Calculated properties

crystal, symmetry, system, theory, remark, result
"α-quartz SiO2(0001), F coverage 9.7 nm⁻², following replacement of 2.8 O nm⁻² with 2 F per replaced O", -, 1.44 nm² surface cell, r2SCAN+rVV10, -, number of severed backbonds in the slab cell 0
monoclinic hafnium dioxide, -, "complex of a S-for-O substitution and a W-for-Hf substitution (SO–WHf), charge -1, spin 3/2, on the O site with 3 Hf at a mean 2.08 Å, about C1 symmetry, nucleus: S with 1 W at 2.29 Å and 2 Hf at 2.40 to 2.49 Å, part of the defect, 2.29 Å from the atom with the most spin", PBEsol on HSE06 geometries, -, ³³S quadrupolar coupling constant CQ -4.53 MHz; site spin magnetisation (Voronoi-cell integration) 0.097 electrons
"zinc-blende-type Al0.75Sc0.25N alloyed with Mg and Si at cation fractions of 8.33% and 8.33%, respectively", -, "zero pressure, one Al28Sc12Si4Mg4N48 SQS", r2SCAN+rVV10, -, cell volume normalized per cation site 22.76 Å^3
m-zirconium oxide, -, "complex of a F-for-O substitution and an Y-for-Zr substitution (FO–YZr), charge -1, spin 1/2, on the O site with 3 Zr at a mean 2.09 Å, about C1 symmetry, nucleus: Zr with 7 O at 2.06 to 2.25 Å, 3.4 Å from the atom with the most spin", DD-PBE0 on HSE06 geometries, not checked against measurements, ⁹¹Zr nuclear quadrupole coupling constant (NQCC) -26.4 MHz
zinc-blende gallium(III) arsenide, #216, "complex of a C-for-As substitution and an As vacancy defect (CAs–VAs), charge +1, spin 1/2, about Cs symmetry, nucleus: C with 4 Ga at 1.98 to 2.08 Å, part of the defect, 6.28 Å from the atom with the most spin", PBEsol on HSE06 geometries, this charge is never the stable one, A_iso(¹³C) 2.71 MHz; ¹³C anisotropic hyperfine parameter b (A∥ = a + 2b) 0.29 MHz; site spin magnetisation (Voronoi-cell integration) 0.002 electrons
moly disilicide, -, "[1-11] step on the (110) surface, C11b structure, unreconstructed, one-layer-high step edge", PBEsol, the same calculation in r2SCAN+rVV10 missed its lab check, line energy of an isolated step (extrapolated from terraces 5.9 to 13.7 Å wide) 122.3 meV/Å
N2H4* → NH2NH* + H* on Ru(10-15) precovered with 2.2 tmm nm⁻², -, "1.35 nm² cell, tmm: trimethylenemethane", harmonic transition-state theory on r2SCAN+rVV10//rev-vdW-DF2, the same calculation in rev-vdW-DF2 missed its lab check on clean surfaces' barriers; the layer has a lower arrangement that the search missed; counts from the reactant's rearranged layer; the search may have missed a lower arrangement of the layer; any barrier to entering the layer is left out, "log₁₀ of the reaction probability per gas-surface collision at 300 °C, without blocking by the layer 0.0"
V_N–Cl pair near the Si3N4/Al0.25Ga0.75N heterointerface on the polar faces, -, 1.2 Å deep in a-Si3N4 beyond interface no. 1 (metal-polar Al0.25Ga0.75N(0001)), r2SCAN, one site in one model; not checked against measurements, "reaction energy ΔE of passivation by atom exchange with Cl2 molecules, for a Fermi level in the middle of the Al0.25Ga0.75N band gap (ΔE < 0 if exothermic) -1.52 eV; passivation energy using HCl, liberating 1/2 H2, negative when exothermic, with EF at gap centre of Al0.25Ga0.75N -0.55 eV"
CH3CH(CH3)OH* → CH3CH(CH2)OH* + H* on Mo(110) already carrying 10.7 × 10¹⁴ O adatoms/cm², -, surface cell area 1.12 nm², optB88-vdW//rev-vdW-DF2, "the same calculation in rev-vdW-DF2 missed its lab check on clean surfaces' barriers; the layer has a lower arrangement that the search missed; the barrier may be too high, as the path starts above the reactants' lowest state", "forward activation barrier from the adsorbed reactant 1.53 eV; ΔΔE_TS (covered − clean, each vs. gas phase) 0.38 eV"
Si–N bond cleavage by aqueous OH⁻ in the silicon nitride cluster model Si(OH)3-NHSiH3, -, "no further explicit waters, etchant at 1 mol/L, associative path", ωB97M-V/SMD//B3LYP-D4, "this method missed its lab check; with so few waters the separated reactants lie too high, so the etchant seems too reactive", "free energy of the pre-reaction complex with respect to the isolated reactants at 25 °C -50.9 kJ mol⁻¹; ΔG of TS1 for Si-O bond formation at 25 °C with respect to the separate reactants 4.0 kJ mol⁻¹; relative Gibbs energy of the intermediate adduct (25 °C, separated reactants taken as zero) -36.7 kJ mol⁻¹; free-energy change from the separated reactants to the second transition state (Si–N bond scission accompanied by hydrogen transfer) at 25 °C 19.3 kJ mol⁻¹; G_rel of the product complex (25 °C, reference: infinitely separated reactants) -61.1 kJ mol⁻¹"